First-principles data

According to optB88-vdW//rev-vdW-DF2, SiBrI₂* → SiI₂* + Br* on the Si-terminated NbSi₂(101̄2) surface (remark: not checked against measurements; the surface itself rearranges) has a Δ_rE for separately adsorbed species of -0.39 eV.

According to PBE0-D3(BJ) on r2SCAN+rVV10 geometries, the reaction Si-O + H2 → Si-H + H-O of one molecule with one Si-O bond in amorphous Si2N2O (at one 1.64 Å bond picked for a low transition state, with the attacked Si bonded to 1 O and 3 N, and the leaving O to 2 Si at an angle of 115° to the bond) (remark: the same calculation in r2SCAN+rVV10 missed its lab check on reaction energies; a learned potential made the glass; the attacked bond doesn't fully break) has an energy change on reaction, starting from the free gas and the gas-free glass (negative when favoured) of 0.97 eV.

At the optB88-vdW//rev-vdW-DF2 level, the reaction Pt(CH3)2(cod)* → Pt(cyclo[CH2CH2CHCHCH2CHCHCH])(CH3)2* + H* on Si-terminated PtSi(011) (axes b < a < c) (cod: 1,5-cyclooctadiene) (remark: this method puts whole depositions too far uphill) shows a Δ_rE for separately adsorbed species of -0.45 eV.

At the rev-vdW-DF2//r2SCAN+rVV10 level, the etch step O3(g) → O (on 2 Ru) + O2 (on 2 Ru) (O3 breaking its O-O bond) on uncovered Ru(101̄0) surface (0.92 nm² surface cell) (remark: not checked against measurements; its electronic state is in doubt; r2SCAN+rVV10's magnetism here may be an artefact) shows an energy change from the separated reactants to the product of -6.81 eV.

According to r2SCAN+rVV10, the reaction CF3C2H4SH → C3H4F3S* + H* (by C-H scission, with the H going to the surface's N) on clean TiN(100) surface (1.16 nm² supercell) (remark: not checked against measurements) has a ΔE, separated reactants → adsorbed products, annealed surface of -0.42 eV.

According to r2SCAN+rVV10, the reaction Ru(tmm)(CO)3 → C7H5O3Ru* + H* (by C-H scission; Ru(tmm)(CO)3 = tricarbonyl(trimethylenemethane)ruthenium) at a full inhibitor layer of 3-hexyne (bound by hexyne → C6H9* + ½ H2; 3.4 per nm²) on Co (0001), bare (1.47 nm² supercell) (remark: not checked against measurements) has an energy of the adsorbed products relative to the separated reactants of 1.57 eV.

According to rev-vdW-DF2, the bond scission of adsorbed IrH(CO)₂ that gives Ir(CO)₂* and H* on iridium (111) (remark: this method puts whole depositions too far uphill) has a Δ_rE for separately adsorbed species of 0.05 eV.

At the rev-vdW-DF2 level, the reaction Mo(N(CH3)2)2* → Mo(CH3NCH2)(N(CH3)2)* + H* on Mo(110) (remark: this method puts whole depositions too far uphill) shows a Δ_rE for separately adsorbed species of -0.77 eV.

At the r2SCAN+rVV10 level, the reaction Ga(CH3)2* + H* → GaCH3* + CH4(g) (elimination from an adsorbed fragment; the group's CH3 leaves with the other site's H) at two bonded surface atoms (Ga-H and N-Ga(CH3)2) on otherwise bare GaN(101̄0) (1.32 nm² surface cell) (remark: not checked against measurements) shows a reaction energy ΔE_r to the isolated products of 0.87 eV, a ΔE_rxn (adsorbed products, before desorption) of 0.58 eV and a desorption energy of the gaseous product of 0.28 eV.

At the optB88-vdW//rev-vdW-DF2 level, the reaction Al(CH3)Cl2* → Al(CH3)Cl* + Cl* on Al-terminated γ-TiAl(110) (remark: this method puts whole depositions too far uphill) shows a Δ_rE for separately adsorbed species of 0.21 eV.

At the RPBE//rev-vdW-DF2 level, the reaction Mo((CH3)3CNH)(NH3)* → Mo((CH3)3CN)(NH3)* + H* on Mo/N-terminated β-Mo2N(001) (remark: this method puts whole depositions too far uphill) shows a Δ_rE for separately adsorbed species of -0.02 eV.

According to optB88-vdW//rev-vdW-DF2, the reaction CH3C(CH2)CH2* → tmm* + H* on Al-terminated RuAl(100) (tmm: trimethylenemethane) (remark: not checked against measurements) has a Δ_rE for separately adsorbed species of -0.15 eV.

According to RPBE//rev-vdW-DF2, the surface reaction SiIN(CH₃)₂(ad) → N(CH₃)₂(ad) + SiI(ad) on Si-terminated MoSi₂(101̄1) (hexagonal phase) (remark: not checked against measurements) has a Δ_rE for separately adsorbed species of -0.28 eV.

At the optB88-vdW//rev-vdW-DF2 level, the reaction Si2Cl6* → SiCl2SiCl3* + Cl* on Si-terminated IrSi(011) (axes b < a < c) (remark: not checked against measurements) shows a Δ_rE for separately adsorbed species of -1.63 eV.

According to ωB97M-V//r2SCAN+rVV10, the reaction [C4H7O2]* + Hf(NMe2)4 → NMe2* + [C4H7O2]Hf(NMe2)3 (Hf(NMe2)4 = tetrakis(dimethylamido)hafnium) at a full inhibitor layer of butanoic acid (bound by nPrCOOH + OH* → C4H7O2* + H2O; 3.4 per nm²), less one molecule per cell, on amorphous SiO₂ with 4.1 OH/nm² (1.45 nm² supercell) (remark: not checked against measurements; one patch of a glass that a learned potential made; the slab has a lower form) has an E(separated products) − E(separated reactants) of -0.45 eV.

At the r2SCAN+rVV10//rev-vdW-DF2 level, the reaction SiClCH3* → SiCH3* + Cl* on Co/Si-terminated CoSi(100) (remark: not checked against measurements; the slab's lower magnetic state isn't used) shows a Δ_rE for separately adsorbed species of 0.11 eV.

At the RPBE//rev-vdW-DF2 level, the loss of one H atom from adsorbed AlH₂(CH₂CHCH₂) to the Al/Rh-terminated RhAl(110) surface, leaving AlH(CH₂CHCH₂)* and H* (remark: this method puts whole depositions too far uphill) shows a Δ_rE for separately adsorbed species of -0.12 eV.

According to optB88-vdW//rev-vdW-DF2, the bond scission of adsorbed CHCCHCO that gives CHCCHC* and O* on rhodium (111) (remark: not checked against measurements) has a Δ_rE for separately adsorbed species of 0.17 eV.

At the rev-vdW-DF2 level, the reaction Ni(CH3N(CH3)CHCH(CH3)O)(dmap)* → Ni(dmap)* + CH3N(CH3)CHCH(CH3)O* on Si-terminated NiSi2(111) (dmap: 1-dimethylamino-2-propoxide) (remark: this method puts whole depositions too far uphill) shows a Δ_rE for separately adsorbed species of -1.33 eV.

At the rev-vdW-DF2//r2SCAN+rVV10 level, the etch step PF3(g) → F (on 2 Zn) + PF2 (on 1 O and 1 Zn) (PF3 breaking its P-F bond) on clean (101̄0) face of ZnO in the wurtzite structure (1.34 nm² surface cell) (remark: not checked against measurements) shows an E_rxn (product minus isolated reactants) of -1.33 eV.

At the r2SCAN+rVV10 level, the reaction SiCl2(g) + H* → SiHCl2* (insertion in a surface bond) at a surface Si atom on Si(001)-(2×1):H with a single P atom directly beneath the reaction site (2.36 nm² surface cell) (remark: not checked against measurements; other bonds change too) shows an energy change on going from the separated reactants to the product of -1.99 eV.

According to r2SCAN+rVV10, the reaction [C4H10O3Si]H* + HfCp(NMe2)3 → [C4H10O3Si]Hf(C5H5)(NMe2)2* + HNMe2 (HfCp(NMe2)3 = (cyclopentadienyl)tris(dimethylamido)hafnium) at a full inhibitor layer of butyltrihydroxysilane (bound by Si(nBu)(OH)3 + OH* → SiC4H11O3* + H2O; 4.2 per nm²) on amorphous HfO₂ with 6.7 OH/nm² (1.19 nm² supercell) (remark: not checked against measurements; one patch of a glass that a learned potential made; the reference layer relaxed to a lower form; the separated products may be too high) has an E(separated products) − E(separated reactants) of -0.68 eV.

At the r2SCAN+rVV10 level, the reaction Cl* + SiH4 → H* + SiH3Cl on Si(100)-(2×1) with Cl-Si-Si-Cl surface dimers (one Cl per dimer atom) (1.18 nm² supercell) (remark: not checked against measurements) shows an E(separated products) − E(separated reactants) of -0.01 eV.

According to r2SCAN+rVV10//rev-vdW-DF2, the reaction cyclo[C(CH2CH3)CH2CH2CHCH]* → EtCpH* + H* on Co/Si-terminated CoSi2(110) (EtCpH: 1-ethylcyclopentadiene) (remark: not checked against measurements) has a Δ_rE for separately adsorbed species of -0.29 eV.

According to RPBE//rev-vdW-DF2, cyclo[CH₂CH₂CHCHCH]* dissociation to CpH* and H* over Al/Ir-terminated IrAl(110) (remark: not checked against measurements) has a Δ_rE for separately adsorbed species of -0.48 eV.

At the optB88-vdW//rev-vdW-DF2 level, the reaction SiCl* + H* → HCl* + Si* on Ni/Si-terminated NiSi(111) (remark: not checked against measurements) shows a Δ_rE for separately adsorbed species of 1.55 eV.

According to optB88-vdW//rev-vdW-DF2, the reaction TiF* + H* → Ti* + HF* on Al-terminated Al3Ti(110) (remark: this method puts whole depositions too far uphill) has a Δ_rE for separately adsorbed species of 2.29 eV.

According to r2SCAN on r2SCAN+rVV10 geometries, the reaction Si-N + H2O → Si-OH + H-N of one molecule with one Si-N bond in Hf₂Si₂O₅N₂ in non-crystalline form (attack at Si bearing 2 O and 2 N, one 1.69 Å bond chosen as representative, leaving N attached to 3 Si with its other bonds 120° and 151° from it) (remark: the same calculation in r2SCAN+rVV10 missed its lab check on reaction energies; a learned potential made the glass; other bonds change too; the search is unsure in glasses with a metal; the attacked bond doesn't fully break) has an energy change on reaction, starting from the free gas and the gas-free glass (negative when favoured) of 1.08 eV.

At the optB88-vdW//r2SCAN+rVV10 level, the reaction RuO4 → RuO3* + O* at a full inhibitor layer of butanethiol (bound by BuSH → C4H9S* + ½ H2; 6.1 per nm²) on bare Cu(111) (1.48 nm² cell) (remark: not checked against measurements; includes a rearrangement of the surface; the inhibitors move aside, over an unknown barrier) shows an energy of the adsorbed products relative to the separated reactants of -1.43 eV.

According to HSE06-D3(BJ)//r2SCAN+rVV10, the etch step (*Si)2(*SiH)GeH + HCl(g) → (*Si)(*SiH)GeHCl + *SiH (HCl breaking the Ge-Si back bond) on Si₀.₅Ge₀.₅(100)-(2×1) with its dimer atoms each bearing one H (Ge site, starting bonds (Å): H 1.54, Si 2.40, Si 2.41, Si 2.44, cell 1.22 nm²) (remark: not checked against measurements; one random arrangement of the alloy; other bonds change too) has an energy change from the separated reactants to the product of 1.59 eV.

According to PBE0-D3(BJ) on r2SCAN+rVV10 geometries, the reaction B-N + H2 → B-H + H-N of one molecule with one B-N bond in a-SiBCN containing 8 at.% H (Si₂₈B₂₄N₅₄C₈H₁₀ cell) (for a typical B–N bond of 1.46 Å, with 2 N and 1 C neighbors on the attacked B and 2 B and 1 Si on the leaving N, whose other bonds make angles of 113° and 137° with this bond) (remark: the same calculation in r2SCAN+rVV10 missed its lab check on reaction energies; the glass is a bond-switching model; this glass's gap and easiest reactions may be those of defects) has an energy change on reaction, starting from the free gas and the gas-free glass (negative when favoured) of -0.51 eV.

According to RPBE//r2SCAN+rVV10, the etch step *PtO + *O → PtO2(g) (the Pt is an adatom, and takes O from the terrace) on Pt(111) with 3.7 O per nm² on its terrace (1.07 nm² cell) (remark: not checked against measurements; its electronic state is in doubt) has an E_rxn to the isolated products of 0.08 eV.